First-principles data

In the lab, WSi2 (I4/mmm) shows a work function of 4.62 eV. At the GGA-PBE level, the (001) surface of tetragonal tungsten disilicide (slab thickness = 11.8 Å) shows a vacuum work function of 4.5 eV.

Experimentally, bulk NiZr (CrB type, Cmcm) has a band gap of 0 eV (a metal, no gap). At the LDA level, the (010) surface of CrB-type NiZr (slab thickness = 19.7 Å) shows a theoretical electronic band gap of 0.0 eV.

According to GGA-PBEsol, Cl<sub>S</sub> in pyrite-type osmium disulfide (No. 205) (1/32 substitution) has an energy of substitution of 1.3 eV.

At the WC level, Al2AsSb (R3m) shows a theoretical smallest valence-to-conduction band gap at the same k-point of 0.402 eV.